First-principles data

reduced-density amorphous InGaZnO₄ (ρ = 5.24 g cm⁻³), O atom (bonded to 1 Ga and 2 Zn; to 2 Ga and 1 Zn without the defect; 3.17 Å from the defect) at interstitial H (charge +1; as a hydroxyl; nearest metals In at 2.6 Å, Zn at 2.6 Å, Ga at 2.7 Å, In at 2.8 Å and Zn at 2.8 Å) by LAK on r2SCAN geometries (remark: such values missed their lab check; a learned potential made the glass) -> NQCC C_Q for ¹⁷O 4.13 MHz